Calculated properties

crystal, system, method, remark, d(C–H) at the transition state for the bond being cleaved [angstrom], TS H···O distance (bond formation) [angstrom], TS imaginary mode frequency with a frozen slab (absolute value) [cm-1], "q_ads(TS), net Bader charge [e]", "ZPE correction to Ea,fwd [eV]"
the reaction hfac* + O* → CF3C(O)CC(CF3)O* + OH* on Ru(0001), hfac: hexafluoroacetylacetonate, rev-vdW-DF2, a much lower path may exist, 1.47, 1.16, 1064, -1.69, -0.16